Within r2SCAN meta-GGA, BeSr2Si2O7 (P-421m, #113) is found to have a G-modulus of 63.1 GPa, a Young's modulus of elasticity of 160 GPa, a transverse contraction ratio of 0.26, a theoretical density of 3.90 g cm⁻³, a bulk modulus (K) of 113 GPa and a universal anisotropic index of 0.10.